DFT results

Formula; Symmetry; Case; Theory; Remark; Frequency up to which the spectral thermal conductivity integrates to 50% of κ_lat [THz]; Phonon mean free path at 50% cumulative thermal conductivity [nm]
aluminum antimonide; -; W(Al), RTA at 300 K, q = +1, S = 2/2, n_def = 1×10²⁰ cm⁻³, without phonon–carrier scattering; r2SCAN + T-matrix and Boltzmann transport; "this method missed its lab check on dopants that give free carriers; the defect's scattering is probably a little low; leaves out scattering by the defect's spin or reorientation"; 1.3; 150
cubic boron nitride; -; Zr(B), neutral charge state, 1 unpaired electron, defect concentration 1 × 10²⁰ cm⁻³, T = 300 K, RTA; PBEsol (partly with r2SCAN force constants) + T-matrix and Boltzmann transport; "the same calculation in r2SCAN missed its lab check; leaves out scattering by the defect's spin or reorientation; from a small supercell, whose images affect the defect strongly; the force constants are rough; sensitive to a small gap between the defect's levels"; 12; 73
rutile tin dioxide; P42/mnm; Cu(Sn), RTA at 300 K, q = -1, S = 2/2, n_def = 1×10²⁰ cm⁻³, without phonon–carrier scattering; r2SCAN + T-matrix and Boltzmann transport; "this method missed its lab check on dopants that give free carriers; the defect's scattering is probably a little low; leaves out scattering by the defect's spin or reorientation"; 2.8; 82
MgO; Fm-3m; Cr on Mg's site, neutral, 4 unpaired electrons, 1e20 defects/cm³, 300 K, relaxation-time approximation; PBEsol (partly with r2SCAN force constants) + T-matrix and Boltzmann transport; "the same calculation in r2SCAN missed its lab check; leaves out scattering by the defect's spin or reorientation; may not be converged in the phonon mesh; sensitive to a small gap between the defect's levels"; 6.2; 26